Computed values

Formula  Case  Method  Remark  C 1s binding energy (referenced to the vacuum level of the adsorbate-free surface, calibrated to one measured line) [eV]
dried a-SiO₂ with strained, exposed Si atoms and 1.4 free OH groups per nm²  C atom (in C6H10; bonded to 2 C, and to O of the surface) of reacted 3-hexyne (inserted into a surface Si-O bond), 0.69 nm⁻² coverage  r2SCAN ΔSCF on r2SCAN+rVV10 geometries  its lab check passed, but had no case like this; one small patch, and a learned potential made the glass; the surface is metastable, as it has a lower form; other products may be lower  291.92